First-principles data

According to DFT-r2SCAN, Cu3O4V in Pmn21 has a low-frequency dielectric constant of 14.6.
At the r²SCAN+rVV10 level, LiTl2IrCl6 in P-3m1 shows a low-frequency dielectric constant of 14.8.
According to DFT-HSE06, F7PbTa in P21/m has a low-frequency dielectric constant of 27.9.
At the r²SCAN+rVV10 level, WMoO6 in P21 shows a low-frequency dielectric constant of 32.6.
At the r²SCAN+rVV10 level, BiCaLi in Pnma shows a low-frequency dielectric constant of 17.9.
According to DFT-r2SCAN, Ga3Si6Tc5Zn in P-1 has a low-frequency dielectric constant of 45.6.
At the r²SCAN+rVV10 level, CaLiSb in F-43m shows a low-frequency dielectric constant of 9.9.
According to r²SCAN+rVV10, F2O6S2Sn in P21/c has a low-frequency dielectric constant of 11.3.